the aqueous cleavage of the Si-O bond of Si(OH)3-OSi(OH)3 (a cluster model of SiO2) by HF, 1 further explicit water, etchant at 1 mol/L, an alternative to the lowest path found, associative path by LC-ωPBE-D3(BJ)/SMD//B3LYP-D4 (remark: this method missed its lab check) -> free energy of activation ΔG_act (25 °C, max. rise from reactants or any prior minimum) 77.2 kJ mol⁻¹
aqueous-phase breaking of the Si–O bond in SiF-O by H3PO4 at a corner of the triangular prism Si6O9, on the edge linking its two triangles, the remaining corners H-terminated, as a cluster model of SiO2, associative alternative to the lowest reaction path identified, at 1 M etchant with 3 more explicit waters by LC-ωPBE-D3(BJ)/SMD//B3LYP-D4 (remark: this method missed its lab check) -> free energy of activation ΔG_act (25 °C, max. rise from reactants or any prior minimum) 76.7 kJ mol⁻¹
aqueous cleavage of the Ge-Ge bond of GeH3-GeH3 (a cluster model of germanium) by HF2⁻ with NH4⁺, 3 extra explicit H2O, [preassociated etchant] = 1 M, direct route, no adduct by ωB97M-V/SMD//B3LYP-D4 (remark: this method missed its lab check; ωB97M-V's barriers for Ge and SiGe are far above those from measured etch rates) -> free energy of activation ΔG_act (25 °C, max. rise from reactants or any prior minimum) 145.9 kJ mol⁻¹, log10 of the Eyring rate constant per bond (s⁻¹) at 25 °C and 1 M preassociated etchant -12.8
HF2⁻-mediated Sn–O bond scission in the SnO2 model cluster Sn(OH)3-OSn(OH)3 in water, explicit solvation by 6 further H2O, 1 mol dm⁻³ etchant, mechanism in which the metal first coordinates the new ligand by ωB97M-V/C-PCM//B3LYP-D4 (remark: this method missed its lab check; the metal has fewer neighbors than in many solids, so may react far more easily than its film; the metal may hold too few waters; ωB97M-V's barriers on metals are below measured ones; forms with a further bridge, which can be much lower, were left out) -> free energy of activation ΔG_act (25 °C, max. rise from reactants or any prior minimum) 68.5 kJ mol⁻¹, log10 of the per-bond transition state theory rate in s⁻¹ at 25 °C in 1 M etchant 0.8
aqueous Si–N bond breaking in Si(NHSiH3)2(NH2)–NHSiH3 (model cluster for silicon nitride) by the HO2⁻ ion without breaking its O–O bond, with 3 extra explicit water molecules and 1 M etchant, via an associative route by ωB97M-V/C-PCM//B3LYP-D4 (remark: this method missed its lab check; ωB97M-V's Si-N barriers are far below those from measured etch rates) -> free energy of activation ΔG_act (25 °C, max. rise from reactants or any prior minimum) 57.1 kJ mol⁻¹, log10 of the per-bond transition state theory rate in s⁻¹ at 25 °C in 1 M etchant 2.8
Si(OSiH3)2(SiH3)-H + H2SO5 reaction in water oxidizing the Si-H bond (cluster model of silicon's native oxide), cluster + 3 explicit waters, 1 mol dm⁻³ etchant as a preassociated complex, competing non-lowest path, single-step oxidation by LC-ωPBE-D3(BJ)/SMD//B3LYP-D4 (remark: this method missed its lab check) -> free energy of activation ΔG_act (25 °C, max. rise from reactants or any prior minimum) 142.4 kJ mol⁻¹
wet-etch step in which aqueous H2O2 breaks the Sn-O bond of the SnO cluster model Sn(OH)-OSnOH while keeping its own O-O bond, extra explicit waters: 3, etchant: 1 M, mechanism: direct (no adduct), path: alternative to the lowest found by ωB97M-V/C-PCM//B3LYP-D4 (remark: this method missed its lab check; the metal has fewer neighbors than in many solids, so may react far more easily than its film; the metal may hold too few waters; ωB97M-V's barriers on metals are below measured ones; forms with a further bridge, which can be much lower, were left out) -> free energy of activation ΔG_act (25 °C, max. rise from reactants or any prior minimum) 35.5 kJ mol⁻¹
hydrolytic cleavage of the zinc–sulfur bond of the ZnS model compound Zn(OH)(H2O)2-SH by H2O in an aqueous medium, hydrolyzed in pure water, 3 more waters included explicitly by PBE0-D3(BJ)/SMD//B3LYP-D4 (remark: this method missed its lab check; the metal has fewer neighbors than in many solids, so may react far more easily than its film; the metal may hold too few waters; ωB97M-V's barriers on metals are below measured ones) -> free energy of activation ΔG_act (25 °C, max. rise from reactants or any prior minimum) 69.7 kJ mol⁻¹, log10 of the Eyring rate constant per bond (s⁻¹) in pure water at 25 °C 0.6
reaction of the SiO2 model cluster Si(OSiH3)2(OH)-OH with HF2⁻ and NH4⁺ in water that breaks the Si–O bond, with 3 extra water molecules treated explicitly, 1 mol L⁻¹ preassembled etchant, via an associative pathway by PBE0-D3(BJ)/SMD//B3LYP-D4 (remark: this method missed its lab check) -> free energy of activation ΔG_act (25 °C, max. rise from reactants or any prior minimum) 57.4 kJ mol⁻¹, log10 of the Eyring rate constant per bond (s⁻¹) at 25 °C and 1 M preassociated etchant 2.7
Si–N bond cleavage by HF at SiF2-NH in the SiF2NH(SiH2NH)3 ring (silicon nitride cluster model) in aqueous solution, associative alternative to the lowest reaction path identified, at 1 M etchant with 3 more explicit waters by ωB97M-V/SMD//B3LYP-D4 (remark: this method missed its lab check; ωB97M-V's Si-N barriers are far below those from measured etch rates) -> free energy of activation ΔG_act (25 °C, max. rise from reactants or any prior minimum) 39.6 kJ mol⁻¹
aqueous oxidation of the Si-As bond of SiH2(OH)-AsH2 (a cluster model of arsenic-doped silicon) by ClO⁻, 3 additional explicit water molecules, 1 M etchant, single-step oxidation by DLPNO-CCSD(T)/CBS//B3LYP-D4 plus ωB97M-V/SMD solvation (remark: this method missed its lab check; only the oxidant's O transfer was searched, and its Cl transfer may be much faster) -> free energy of activation ΔG_act (25 °C, max. rise from reactants or any prior minimum) 39.7 kJ mol⁻¹, log10 of the per-bond transition state theory rate in s⁻¹ at 25 °C in 1 M etchant 5.8
aqueous cleavage of the Si-Si bond of SiF-Si at a corner of a ten-atom cage cut from silicon and capped with H, as on a (111) face (a cluster model of silicon) by acid hydrolysis with H3O⁺, with 3 extra explicit water molecules and 1 M etchant, via an associative route by PBE0-D3(BJ)/SMD//B3LYP-D4 (remark: this method missed its lab check; rough, as its top isn't a saddle; a lower path may exist; probably too high, as the hydronium must stay beside the bond) -> free energy of activation ΔG_act (25 °C, max. rise from reactants or any prior minimum) 165.9 kJ mol⁻¹, log10 of the per-bond transition state theory rate in s⁻¹ at 25 °C in 1 M etchant -16.3